Simulation summary

Formula & Symmetry & System & Theory & Remark & ⁷⁵As nuclear quadrupole coupling constant [MHz] \\
\hline
zinc-blende GaAs & F-43m & vacancy of As, charge +2, spin 1/2, about C3v symmetry, nucleus: As with 4 Ga at 2.45 to 2.46 Å, 6.03 Å from the atom with the most spin, mean of 6 alike & DD-PBE0 on HSE06 geometries & this charge is never the stable one; the sign means little, as η is near 1 & 9.03 \\